| Formula | Symmetry | Functional | Lattice vibrational free energy at 50 K [meV atom⁻¹] | Lattice vibrational free energy at 100 K [meV atom⁻¹] | Lattice vibrational free energy at 200 K [meV atom⁻¹] | Lattice vibrational free energy at 298 K [meV atom⁻¹] | Lattice vibrational free energy at 600 K [meV atom⁻¹] | Lattice vibrational free energy at 1000 K [meV atom⁻¹] |
|---|---|---|---|---|---|---|---|---|
| triclinic CrF6Pd | P-1, No. 2 | r2SCAN+U | 57 | 55 | 45 | 27 | -67 | -249 |